With r2SCAN, we obtain for DyCo₃B₂ in P6/mmm an E_f of -0.42 eV per atom. Calculations on P-doped CdTe (10^17.9 cm⁻³) grown at 700 °C with an anion share of 0.1 with VASP (PBEsol) yield a log10 of the free hole concentration p in cm⁻³ of 17.77, a log10 of the number of compensating elementary charges per cm³ of 15.4, a log₁₀ of the solute saturation concentration in cm⁻³ of 19.23 and a dopant supersaturation of -0.382 eV. Calculations on AcIr₄B₄ in P4₂/n with r2SCAN yield a theoretical density of 14.28 g/cm^3, an E_hull (compound itself excluded from the hull) of -2 meV atom⁻¹, an atomisation energy per atom of 6.89 eV per atom and a DOS(EF) of 0.27 per eV per atom. With r2SCAN, we obtain for the (10-10) surface of Ta2N in P-31m an E_surf of 3.00 J/m2. With RPBE, we obtain for the (100) facet of ThRu₂SiC in Cmcm a *CH₃ adsorption energy ΔE from RPBE of 0.28 eV. With r²SCAN+D4, we obtain for ZrBrCl in P3̄m1 an energy of exfoliation of 11.6 meV/Å². With r2SCAN, we obtain for AcNiBC in P4/nmm a net spin moment of 0.00 μB/atom. Calculations on an interstitial hydrogen atom in ordered Mg₀.₅Cd₀.₅Te in R3m with the study of a defect (r²SCAN, against HSE06's band edges) yield a defect formation energy E_f (EF at midgap, most favorable chemical potentials) of 2.03 eV. With VASP (PBEsol with hybrid band edges), we obtain for GaAs grown in a hydrogen ambient (10^−1 bar, 650 °C, anion share 0.8) with Be at a doping level of 10^17 cm⁻³ and given a post-growth anneal at 550 °C (remark: in holes, at the solubility limit) a doping limit in cm⁻³ (log10) of 19.75. Calculations on PbSiO₄ in Cmcm with r²SCAN+rVV10 yield a cell volume per atom of 12.6 Å3/atom. Calculations on calcium chromate (CaCrO₄) in I4₁/a (ion: Cu, by: interstitial, directions: 1) with r²SCAN (on a learned potential's structures, which DFT didn't relax again where its forces were small, with any size correction from that potential's own relaxations) yield a Cu interstitial migration energy Em of 1.07 eV. With r²SCAN+rVV10, we obtain for the (001) facet of calcium hydride iodide (CaHI) in P4/nmm an E_surf of 0.12 J/m2. With our DFT code (r²SCAN), we obtain for Na-doped SnS (10^19.85 cm⁻³) grown at 450 °C with an anion share of 0.7 (remark: in holes, at the solubility limit) a doping limit in cm⁻³ (log10) of 20.41. With r2SCAN, we obtain for ScNiP in P6₃/mmc a net spin moment of 0.00 μB/atom. Calculations on defect chalcopyrite zinc thiogallate in I4̄ with r2SCAN yield a high-frequency dielectric constant ε∞ (r2SCAN) of 5.62. Experiment gives Ag2CdGeS4 (Pmn21) a density of 4.8334 g/cm³ (orthorhombic, Pmn2_1, X-ray density). With r2SCAN, we obtain for wurtz-stannite Ag₂CdGeS₄ a theoretical density of 4.78 g/cm^3, an E_hull (compound itself excluded from the hull) of -10 meV atom⁻¹ and an atomisation energy per atom of 3.26 eV per atom. With our DFT code (PBE), we obtain for the Ir overlayer on Pd/Au(111) (+2% applied strain, 400 °C, 100 Pa) an E_act for O + H of 1.31 eV and an OH + H reaction barrier of 0.83 eV. With HSE06 with charged-cell correction, we obtain for Nb-doped WSe₂ (10^20.7 cm⁻³) grown at 1100 °C with an anion share of 0.65 an acceptor transition level relative to the VBM of 0.139 eV. Calculations on TiTeSe in P3m1 with rev-vdW-DF2 yield an E_f of -0.93 eV per atom. Calculations on Mg MOF-74 with Mn on 3 of six sites and Cl on its rings with r²SCAN-D4 yield a binding energy of PH₃ of 71.2 kJ/mol, a theoretical density of 1.26 g/cm^3 and a diameter of the largest free sphere (Df) of 8.5 Å. With r2SCAN, we obtain for WB₂P₄ in P6₃mc a theoretical density of 5.73 g/cm^3, an E_hull (compound itself excluded from the hull) of 28 meV atom⁻¹ and an atomisation energy per atom of 5.26 eV per atom. With learned potential, on a structure that it relaxed and DFT didn't, we obtain for the (101) facet of NbRh in P4/mmm a H adsorption energy from a machine-learned potential (structure relaxed with the same potential) of -0.91 eV, a N adsorption energy from a machine-learned potential (structure relaxed with the same potential) of -1.78 eV and an adsorption energy of H relative to that of N from a machine-learned potential (structures relaxed with the same potential) of 0.87 eV. With r2SCAN, we obtain for Cs₃TlV₂O₆F₂ in P3̄m1 a cell volume per atom of 21.4 Å3/atom. Measurements on MgSiN2 (Pna21) find a density of 3140 kg/m³ (ceramic, 300 K). With r2SCAN, we obtain for orthorhombic MgSiN2 in Pna21 a theoretical density of 3.15 g/cm^3, an E_hull (compound itself excluded from the hull) of -215 meV atom⁻¹ and an atomisation energy per atom of 5.36 eV per atom.